Simulation summary

crystal & symmetry & system & theory & remark & ²⁷Al Fermi contact coupling A$_{iso}$ [MHz] & ²⁷Al dipolar hyperfine coupling b (A$_{∥}$ = a$_{iso}$ + 2b) [MHz] \\
\hline
wurtzite AlN & P63mc & O on N's site next to O on N's site, charge -1, spin 1/2, about C1 symmetry, nucleus: Al with 4 N at 1.85 to 1.90 Å, 5.32 Å from the atom with the most spin & r2SCAN on HSE06 geometries & this charge is never the stable one; the isotropic part lacks core polarization & 29.2 & 1.44 \\
α-aluminum(III) oxide & R$\bar{3}$c & Ag$_{Al}$ defect, charge 0, spin 1, about C3 symmetry, nucleus: Al with 6 O at 1.86 to 1.99 Å, 2.72 Å from the atom with the most spin & DD-PBE0 on HSE06 geometries & the isotropic part lacks core polarization & -4.81 & 0.47 \\